Compound, Symmetry, System, Theory, Remark, Result
Zn4TeSSe2, Pm, -, WC, -, cell volume per atom 22.8 Å³/atom
tetragonal NpPd₂Ge₂, I4/mmm, "(100) facet, slab thickness = 6.2 Å", r2SCAN, -, vacuum work function 4.06 eV
trigonal Ca₂Au₂AsSb, P3m1, "neutral antimony vacancy (V_Sb), supercell of 24 atoms", PBEsol, -, mean radial shift ⟨Δr⟩ of the defect's first neighbours (negative if inward) -0.843 Å; greatest distance moved by any host atom 2.354 Å
orthorhombic TiTaMo₃, Fmm2, -, PBEsol, -, mean density of states in a window of roughly ±0.2 eV centred on EF 0.904 states/eV per atom
trigonal Rh₇Co₂, P3̄1m, -, PBEsol, not the ground state, bulk modulus B 268 GPa
rhombohedral Rh₃Co₄, R3̄m, "(112̄0) facet, slab thickness = 3.9 Å", r2SCAN, -, average nearest-neighbor distance 2.400 Å; z_max − z_min of the slab's atomic positions 2.601 Å; shortest interatomic distance d_min 2.210 Å
tetragonal AgInGa₂, P4/mmm, "neutral indium-on-silver antisite (In_Ag), 32-atom host supercell, chemical potentials taken from the elemental phases", r2SCAN, -, defect formation enthalpy ΔHf 0.11 eV
chalcopyrite ZnSnAs₂, -, "palladium-on-zinc substitution (Pd_Zn), substitution level 1/8", PBEsol, -, calculated energy gap between occupied and unoccupied states 0.000 eV
tetragonal CaAg₄Zn₂, I4/mmm, -, PET-OMat-S (machine-learned potential), -, G_VRH 11.01 GPa; aggregate Young's modulus Y (VRH) 31.37 GPa; elastic stiffness coefficient c11 80.58 GPa; elastic stiffness coefficient c12 76.97 GPa; elastic stiffness coefficient c13 48.26 GPa; elastic stiffness coefficient c33 122.2 GPa
tetragonal Sc₂InAlN₄, P4mm, "(110) facet, slab thickness = 8.9 Å", r2SCAN+D3(BJ), -, γ_surf 1.28 J/m²
Ba5Ta4O15, P-3m1, "H substituting for O (site 3 of 3), 1 in 15", r2SCAN, doubtful, average nearest-neighbor distance at the doped site 2.030 Å
monoclinic In₃AsS₃, Cm, "(010) facet, slab thickness = 8.1 Å", PET-OMat-S (machine-learned potential), -, γ_surf 0.30 J/m²
triclinic TlInAs₂P₄Se₁₂, P1, -, MS2, doubtful: it includes the strain energy of another functional's geometry, formation energy referenced to the P21 phases of TlAsP₂Se₆ and InAsP₂Se₆ 0.020 meV atom⁻¹
Mg2Sc3MnS8, R-3m, "Bi substituting for Mg, 1 in 4", HSE06, -, mean density of states in a window of roughly ±0.4 eV centred on EF 0.109 states/eV per atom; spin polarization P close to the Fermi level 94.65 %; net spin magnetic moment per cell 9 Bohr magnetons; largest on-site spin moment 4.503 Bohr magnetons
tetragonal FeCo₃Ga₂, P4/mmm, "(110) facet, slab thickness = 8.0 Å", HSE12s, "doubtful: the cells may be in different spin or electronic states, so their differences needn't come from the stated change", net spin moment 1.40 μB/atom
hexagonal URhAl, P6̄2m, "silver-on-rhodium substitution (Ag_Rh) (next to 6 Al and 3 U), substitution level 1/9", HSE06, doubtful: it includes the strain energy of another functional's geometry, energy of substitution 2.44 eV
monoclinic Cd₂SnSe₃S, Cm, -, r2SCAN, -, calculated band-gap energy 1.60 eV
rock-salt YSe, Fm-3m, -, HSE06, -, mean density of states in a window of roughly ±0.4 eV centred on EF 0.393 states/eV per atom
orthorhombic Lu₂ZrO₅, Cmcm, "(001) facet, slab thickness = 10.7 Å", HSE06, -, calculated smallest direct gap 4.600 eV
tetragonal Fe₄Co₇Pt₃, P4mm, -, r2SCAN, -, mean density of states in a window of roughly ±0.4 eV centred on EF 0.525 states/eV per atom; spin polarization P close to the Fermi level -52.24 %; largest on-site spin moment 2.953 Bohr magnetons
orthorhombic InGeI₃, Cmcm, -, r2SCAN, -, formation energy from the elements -0.52 eV atom⁻¹
monoclinic Ru₃OsP₂O₁₀, C2/m, -, PBEsol+DMFT, -, largest paramagnetic-state d-shell local moment at long times 0.108 Bohr magnetons; largest unscreened (instantaneous) d-shell local moment 1.052 Bohr magnetons; mass enhancement m*/m 1.048
hexagonal Ca₅Ir₃O₁₂, P6̄2m, "hydrogen-on-oxygen substitution (H_O) (5-fold site), substitution level 1/24", MACE-MPA-0 (machine-learned potential), -, energy of substitution 2.25 eV
Ba2V2Ni2AsP3, C2, -, SOGGA, doubtful: it includes the strain energy of another functional's geometry, formation energy from the elements -0.86 eV atom⁻¹